Calculated properties

rev-vdW-DF2 run on reaction H2* → 2 H* on Ru(0001) precovered with 1.3 dmpd per nm², 1.59 nm² cell, dmpd: 2,4-dimethylpentadienyl (remark: not checked against measurements) finished: surface reaction energy ΔE, each adsorbate in its own cell = -0.59 eV
optB88-vdW//rev-vdW-DF2 run on surface reaction SiH4(ads) + Br(ads) → SiH3(ads) + HBr(ads) on Mo(110) bearing 3.6 preadsorbed Br per nm², 1.12 nm² cell (remark: not checked against measurements; an adsorbed state may be short-lived; it may split as it lands) finished: surface reaction energy ΔE, each adsorbate in its own cell = 1.83 eV